Computed values

Formula  Space group  Method  Remark  Result
AlB₂Na₃O₆  P3̄m1, no. 164  r2SCAN  -  formation energy -2.51 eV/atom
RbTaTe₃  P6₃/mmc, no. 194  r2SCAN  -  density 6.04 g/cm³; states at Fermi level 0.342 per eV per atom
Ru2Br5Cl13  P1  r2SCAN+rVV10  the magnetic order is undecided  largest atomic moment 1.17 μB; magnetisation 0.07 T; lead of parallel spins over the best other order 0.0 meV per magnetic atom
As₅Mg₆Se₅Zr₄  P3̄m1, no. 164  r2SCAN+rVV10  -  energy above competing phases 21 meV/atom; states at Fermi level 0.29 per eV per atom